First-principles data

Crystal, Symmetry, Theory, Result
Cu₆Ba₄F₁₉, I23, r2SCAN+U, abs(CQ) for Cu 115 MHz; highest NQR transition frequency for Cu 58.2 MHz
Ba₄As₂O, I4mm, r2SCAN+rVV10, atomic volume 32.5 Å³ per atom
SnNpCsSe₃, P2₁/m, r2SCAN+rVV10, mh* (∥ b) 0.31 m0; hole effective mass mh* at 15° to the [101] axis 27 m0
LaMg2VN4, Pmn21, r2SCAN shifted to the HSE06 gap, direct absorption edge (α = 1 μm⁻¹) 3.61 eV; theoretical E_onset − Eg 0.11 eV; direct absorption edge (α = 10 μm⁻¹) 3.76 eV; α_direct at λ = 589 nm 0.00 per μm; ideal solar conversion efficiency of a 0.5 micron thick PV cell without phonon-assisted absorption 0.9 %